{"compound": "AlCu₂BS₄", "space_group": "I4̄, #82", "system": "Zn substitutional on Al, 1 of 4 replaced", "method": "DFT (LDA)", "remark": "doubtful: it includes the strain energy of another functional's geometry", "substitution energy E_sub [eV]": 1.42}
{"compound": "Ti4Ni3", "space_group": "R-3", "system": "W substituting for Ti (site 1 of 3), 1 in 16", "method": "rVV10", "remark": "doubtful: it includes the strain energy of another functional's geometry", "substitution energy E_sub [eV]": -0.35}
{"compound": "Zr₃HfO", "space_group": "R3̄m, #166", "system": "N substitutional on O, 1 of 7 replaced", "method": "r2SCAN+D3(BJ)", "substitution energy E_sub [eV]": 1.83}
{"compound": "Al₇Ti", "space_group": "P2/m, #10", "system": "Zr substitutional on Ti, 1 of 4 replaced", "method": "SCAN+rVV10", "remark": "doubtful: it includes the strain energy of another functional's geometry", "substitution energy E_sub [eV]": -0.05}
{"compound": "Al₆Ge₅", "space_group": "R3̄c, #167", "system": "As substitutional on Ge (6-fold site), 1 of 30 replaced", "method": "BEEF-vdW", "remark": "doubtful: it includes the strain energy of another functional's geometry", "substitution energy E_sub [eV]": 0.17}
{"compound": "SnInAg", "space_group": "F4̄3m, #216", "system": "Cd substitutional on In, 1 of 8 replaced", "method": "MS-PBEl", "substitution energy E_sub [eV]": 0.07}
{"compound": "Fe5Al", "space_group": "C2/m", "system": "Ni substituting for Fe (next to 8 Fe), 1 in 20", "method": "DFT (PBEsol)", "substitution energy E_sub [eV]": 0.41}
{"compound": "Sc2TeSe", "space_group": "R3m", "system": "S substituting for Te, 1 in 7", "method": "hybrid DFT (HSE06)", "substitution energy E_sub [eV]": -0.78}
{"compound": "Pd₂Pt₆B", "space_group": "Fm3̄m, #225", "system": "Zn substitutional on Pt, 1 of 24 replaced", "method": "PET-MAD-S 1.6 (machine-learned potential)", "substitution energy E_sub [eV]": -0.86}
{"compound": "Cu₁₃Au₃", "space_group": "Amm2, #38", "system": "Pd substitutional on Au (next to 2 Au and 10 Cu), 1 of 6 replaced", "method": "PET-OMAD-S (machine-learned potential)", "substitution energy E_sub [eV]": -0.35}
{"compound": "PtRhGe₂", "space_group": "Pmn2₁, #31", "system": "Ag substitutional on Rh, 1 of 8 replaced", "method": "hybrid DFT (HSE06)", "substitution energy E_sub [eV]": 2.37}
{"compound": "Ni₂Sc₂O₇", "space_group": "Fd3̄m, #227", "system": "Co substitutional on Ni, 1 of 8 replaced", "method": "hybrid DFT (HSE06)", "substitution energy E_sub [eV]": -0.55}
{"compound": "rutile GeO₂", "system": "Se substitutional on Ge, 1 of 16 replaced", "method": "hybrid DFT (HSE06)", "remark": "doubtful: it includes the strain energy of another functional's geometry", "substitution energy E_sub [eV]": 5.53}
{"compound": "GaPd₂MgSr", "space_group": "I4̄m2, #119", "system": "Zn substitutional on Ga, 1 of 5 replaced", "method": "DFT (LDA)", "remark": "doubtful: it includes the strain energy of another functional's geometry", "substitution energy E_sub [eV]": 0.49}
{"compound": "Cd₄Pt₂Ba", "space_group": "P4₂/mnm, #136", "system": "Li substitutional on Cd, 1 of 16 replaced", "method": "DFT (PBEsol)", "substitution energy E_sub [eV]": -0.09}
{"compound": "MgC₂", "space_group": "P4₂/mnm, #136", "system": "Cd substitutional on Mg, 1 of 16 replaced", "method": "DFT (LDA)", "remark": "doubtful: it includes the strain energy of another functional's geometry", "substitution energy E_sub [eV]": 2.15}